First-principles data

HSE06 hybrid DFT gives the Mg_Zr-C_O complex in monoclinic ZrO2 (charge -1, spin 1/2, on the O site with 3 Zr at a mean 2.09 Å, about C1 symmetry, nucleus: Zr with 6 O at 2.10 to 2.29 Å and 1 C at 2.38 Å, 2.38 Å from the atom with the most spin) (remark: this charge is never the stable one) a f-orbital spin population in the atom's PAW sphere of 0.001 electrons.